Computed values

triclinic MoOBrCl3 in No. 1 by rev-vdW-DF2 -> energy of mixing from MoOBr4 and MoOCl4 in the I4 structure 1.584 meV/atom